First-principles data

Within r2SCAN, CsInI3 (space group R-3) is found to have an enthalpy of formation of -1.24 eV/atom.
Within PET-OMat-S (machine-learned potential), CaMg3Hf4Co6 (space group Pm) is found to have an enthalpy of formation of -0.01 eV/atom.
Within MACE-MPA-0 (machine-learned potential), Nb4Al2BC (space group P312, trigonal) is found to have an enthalpy of formation of -0.52 eV/atom.
Within PBEsol, Co2AlCu (space group P4mm, tetragonal) is found to have an enthalpy of formation of -0.13 eV/atom.